Simulation summary

P63mc BeO(10-10) on P-3m1 Rb2PtC2(11-20), fit 2 was studied in r²SCAN+rVV10 with HSE06 band edges, where its valence offset (film less substrate) equals -4.37 eV and its conduction offset (film less substrate) equals 3.74 eV. Within r²SCAN+rVV10 with HSE06 band edges, Fm-3m SrF2(111) on I41/amd TbPO4(100) (remark: 4f levels left out) is found to have a valence offset (film less substrate) of -0.763 eV and a conduction offset (film less substrate) of 0.399 eV. Within r²SCAN+rVV10 with HSE06 band edges, SrCl₂(110) [Fm3̄m] on Ag₂BaSnS₄(001) [I222] is found to have a valence offset (film less substrate) of -2.89 eV and a conduction offset (film less substrate) of 2.43 eV. Within r²SCAN+rVV10 with HSE06 band edges, Cs₂O(101̄4) [R3̄m] on CsPbCl₃(100) [Pm3̄m] is found to have a valence offset (film less substrate) of 0.559 eV and a conduction offset (film less substrate) of 1.27 eV. SnO₂(110) [P4₂/mnm] on SbI₃(101̄1) [R3̄] was studied in r²SCAN+rVV10 with HSE06 band edges, where its valence offset (film less substrate) equals -2.16 eV and its conduction offset (film less substrate) equals -1.50 eV. RbSmS₂(0001) [R3̄m] on GdVO₄(100) [I4₁/amd] was studied in r²SCAN+rVV10 with HSE06 band edges (remark: 4f levels left out), where its valence offset (film less substrate) equals 3.70 eV and its conduction offset (film less substrate) equals 2.33 eV. MgO(100) [Fm3̄m] on Ba₂ZnN₂(001) [I4/mmm] was studied in r²SCAN+rVV10 with HSE06 band edges, where its valence offset (film less substrate) equals -2.49 eV and its conduction offset (film less substrate) equals 3.02 eV. Within r²SCAN+rVV10 with HSE06 band edges, P63/mmc WS2(0001) on F-43m GaAs(110) is found to have a valence offset (film less substrate) of -0.328 eV and a conduction offset (film less substrate) of -0.130 eV. ZnS(110) [F4̄3m] on CuAlSe₂(110) [I4̄2d] was studied in r²SCAN+rVV10 with HSE06 band edges, where its valence offset (film less substrate) equals -1.03 eV and its conduction offset (film less substrate) equals 0.0686 eV. Within r²SCAN+rVV10 with HSE06 band edges, P3m1 CuScS2(11-20) on Fddd BaAu2P4(011) is found to have a valence offset (film less substrate) of -0.483 eV and a conduction offset (film less substrate) of 0.599 eV. KCl(100) [Fm3̄m] on KBrO₃(112̄0) [R3m] was studied in r²SCAN+rVV10 with HSE06 band edges, where its valence offset (film less substrate) equals -0.0736 eV and its conduction offset (film less substrate) equals 1.74 eV. Within r²SCAN+rVV10 with HSE06 band edges, BaSiO₃(001) [P2₁2₁2₁] on Si₂N₂O(110) [Cmc2₁] is found to have a valence offset (film less substrate) of -0.297 eV and a conduction offset (film less substrate) of -0.488 eV.